With PET-MAD-S 1.6 (machine-learned potential), we obtain for Zn3SSe2 in Immm a formation enthalpy of -0.6 eV atom⁻¹.
With DFT (PBEsol), we obtain for Sr2HfTiO6 in I4/m a formation enthalpy of -3.3 eV atom⁻¹.
Calculations on GeZr3O8 in R-3m with DFT (PBEsol) yield a formation enthalpy of -2.9 eV atom⁻¹.
With PET-OMat-S (machine-learned potential), we obtain for Pt3Cd3Ga2 in Pm a formation enthalpy of -0.3 eV atom⁻¹.
Measurements on MgSiO3 (enstatite, Pbca) find a formation enthalpy of -1546.8 kJ/mol (298 K). With PBE+D3(BJ), we obtain for LiNbO3-type MgSiO3 a formation enthalpy of -2.7 eV atom⁻¹.
With DFT-LDA, we obtain for La2NiTiO6 in Fm-3m a formation enthalpy of -3.2 eV atom⁻¹.
Calculations on Pb2ZrHfO6 in P4/mmm with MACE-MPA-0 (machine-learned potential) yield a formation enthalpy of -2.6 eV atom⁻¹.
Calculations on NbCrCN in P3m1 with DFT (PBEsol) yield a formation enthalpy of -0.5 eV atom⁻¹.
With r2SCAN meta-GGA, we obtain for Ti3Co3GeSi2 in P-6 (remark: doubtful: it includes the strain energy of another functional's geometry) a formation enthalpy of -0.7 eV atom⁻¹.
Calculations on ScGaN2 in P-3m1 with DFT-LDA (remark: doubtful: it includes the strain energy of another functional's geometry) yield a formation enthalpy of -1.5 eV atom⁻¹.
Calculations on In3GaH12 in R-3m with PBEsol+D3 yield a formation enthalpy of 0.3 eV atom⁻¹.
Calculations on Al7N2P3As2 in Imm2 with SCAN (remark: doubtful: it includes the strain energy of another functional's geometry) yield a formation enthalpy of -0.7 eV atom⁻¹.
Calculations on Pd4GeSi in C2/m with MACE-MPA-0 (machine-learned potential) (remark: doubtful) yield a formation enthalpy of -0.5 eV atom⁻¹.
With rev-vdW-DF2, we obtain for SnWSe4 in P2/m a formation enthalpy of -0.3 eV atom⁻¹.
With r2SCAN meta-GGA, we obtain for Hf2Ti3MoN6 in Cm a formation enthalpy of -1.6 eV atom⁻¹.
Calculations on Mg2TlAlCl8 in Cmmm with DFT (PBEsol) yield a formation enthalpy of -1.5 eV atom⁻¹.
With PBE+D3, we obtain for Cs2Pb2Cl3Br3 in P-4m2 (remark: doubtful: it includes the strain energy of another functional's geometry) a formation enthalpy of -1.7 eV atom⁻¹.
Calculations on Cu7VAs4 in C2/c with DFT (PBE) yield a formation enthalpy of 0.0 eV atom⁻¹.
With DFT-LDA, we obtain for Ti3VO8 in Cmmm (relaxed from Cmmm structure 1) (remark: doubtful: it includes the strain energy of another functional's geometry) a formation enthalpy of -3.3 eV atom⁻¹.
With PET-MAD-S 1.6 (machine-learned potential), we obtain for GaB4N3As2 in R3m a formation enthalpy of -0.1 eV atom⁻¹.
Calculations on ZrPdGe2 in Pmc21 with PET-OMat-S (machine-learned potential) yield a formation enthalpy of -0.5 eV atom⁻¹.
With DFT (PBE), we obtain for Ba3SrTi2O8 in Amm2 (remark: doubtful: it includes the strain energy of another functional's geometry) a formation enthalpy of -2.9 eV atom⁻¹.
Calculations on NbAsO5 in Cc with optB88-vdW (remark: doubtful: it includes the strain energy of another functional's geometry) yield a formation enthalpy of -2.0 eV atom⁻¹.
With PET-OMAD-S (machine-learned potential), we obtain for ZrSi4C5 in P3m1 a formation enthalpy of -0.1 eV atom⁻¹.